Computed values

Hf3TaGaSi (C2, no. 5), (130) slab by r2SCAN → surface energy 2.33 J m⁻²